Simulation summary

Within ωB97M(2)//PBE0-D3(BJ), the gas-phase reaction SnCl3(O2CH) → SnHCl3 + CO2 (remark: not checked against measurements) is found to have a reaction enthalpy at 298 K of 17.4 kJ/mol.
the gas-phase silylation Pt(MeCp)(CH3)3 + SiH2Cl2 → Pt(SiHCl2)(MeCp)(CH3)2 + CH4 was studied in r²SCAN-D4//ωB97X-D3(BJ) (remark: not checked against measurements), where its reaction enthalpy at 298 K equals -151.4 kJ/mol.